Task: estimate the hybrid DFT (HSE06) result for near-interface O vacancy in GeO2/Ge(001) (0.8 Å into the Ge from interface 2, Ge coordination 2) (remark: one site in one model; shallow levels aren't counted).
Answer: thermodynamically stable charge state across the entire band gap of Ge 0.00 e